Simulation summary

| formula | case | method | remark | Arrhenius E_a of the reaction from the adsorbed state at 250 °C [eV] | base-10 logarithm of the Arrhenius A factor for reaction from the adsorbed precursor state in s⁻¹ at 250 °C | log10 of the rate constant from the adsorbed state in s⁻¹ at 250 °C | base-10 logarithm of the reverse rate coefficient in s⁻¹ at 250 °C | log10 of the site-normalised forward rate (s⁻¹) at 250 °C, reverse step neglected |
|---|---|---|---|---|---|---|---|---|
| amorphous SiO2 surface bearing 4.1 OH groups per nm² | reaction O-H* + Ru(tmm)(CO)3 → O-Ru(CO)3(tmm·H)* (Ru(tmm)(CO)3 = tricarbonyl(trimethylenemethane)ruthenium) at a full inhibitor layer of butyltrihydroxysilane (bound by Si(nBu)(OH)3 + H* → SiC4H11O2* + H2O; 2.8 per nm²), supercell area 1.45 nm², p_gas = 10 Pa | transition-state theory on r2SCAN+rVV10 | not checked against measurements; from a constrained structure, not a true saddle; one patch of a glass that a learned potential made; the slab has a lower form; the true top may be higher; with estimated vibrations | 0.58 | 11.9 | 6.3 | 11.1 | -1.5 |